crystal, symmetry, functional, formation energy [eV/atom]
monoclinic YBi2SbTe6, P2/m, r2SCAN+rVV10, -0.57